Q: What does DFT (r2SCAN) give for MnCoPt2 (P4/mmm)?
A: The main component V_zz of the EFG tensor at Mn is -1.65 ×10²¹ V/m², the (V_xx − V_yy)/V_zz at the Mn site is 0.60, the absolute value of eQV_zz/h at the manganese nucleus is 13.2 MHz, the position of the highest-frequency peak in the manganese NQR spectrum is 3.73 MHz, the main component V_zz of the EFG tensor at Co is -4.17 ×10²¹ V/m² and the (V_xx − V_yy)/V_zz at the Co site is 0.50.

Task: estimate the r²SCAN+rVV10 result for CAs2O5 (P1).
Answer: main component V_zz of the EFG tensor at C 2.42 ×10²¹ V/m² and (V_xx − V_yy)/V_zz at the C site 0.95

Q: What does DFT (r2SCAN) give for BaB2O4 (R-3c)?
A: The main component V_zz of the EFG tensor at B is 2.55 ×10²¹ V/m², the (V_xx − V_yy)/V_zz at the B site is 0.64, the absolute value of eQV_zz/h at the boron nucleus is 2.50 MHz and the position of the highest-frequency peak in the boron NQR spectrum is 1.33 MHz.

Task: estimate the DFT (r2SCAN) result for Pt5SbTi (P4/mmm, No. 123).
Answer: main component V_zz of the EFG tensor at Ti -1.72 ×10²¹ V/m², (V_xx − V_yy)/V_zz at the Ti site 0.00, absolute value of eQV_zz/h at the titanium nucleus 10.3 MHz, position of the highest-frequency peak in the titanium NQR spectrum 2.20 MHz, main component V_zz of the EFG tensor at Sb -4.35 ×10²¹ V/m² and (V_xx − V_yy)/V_zz at the Sb site 0.00

Task: estimate the DFT (r2SCAN) result for CuSe8V4 (F-43m, No. 216).
Answer: main component V_zz of the EFG tensor at Cu 0.00 ×10²¹ V/m², main component V_zz of the EFG tensor at V 0.11 ×10²¹ V/m², (V_xx − V_yy)/V_zz at the V site 0.00, absolute value of eQV_zz/h at the vanadium nucleus 0.142 MHz and position of the highest-frequency peak in the vanadium NQR spectrum 0.030 MHz

Q: What does DFT (r2SCAN) give for K2ZnSnO4 (I-4)?
A: The main component V_zz of the EFG tensor at O is 8.68 ×10²¹ V/m², the (V_xx − V_yy)/V_zz at the O site is 0.25, the absolute value of eQV_zz/h at the oxygen nucleus is 5.37 MHz and the position of the highest-frequency peak in the oxygen NQR spectrum is 1.59 MHz.

Task: estimate the r²SCAN+rVV10 result for CaCoLa (C2/m, No. 12).
Answer: main component V_zz of the EFG tensor at Ca -2.65 ×10²¹ V/m², (V_xx − V_yy)/V_zz at the Ca site 0.03, absolute value of eQV_zz/h at the calcium nucleus 2.61 MHz, position of the highest-frequency peak in the calcium NQR spectrum 0.559 MHz, main component V_zz of the EFG tensor at La 8.30 ×10²¹ V/m² and (V_xx − V_yy)/V_zz at the La site 0.64

Q: What does r²SCAN+rVV10 give for AgSeTeY (P2_1, No. 4)?
A: The main component V_zz of the EFG tensor at Se is 9.63 ×10²¹ V/m² and the (V_xx − V_yy)/V_zz at the Se site is 0.60.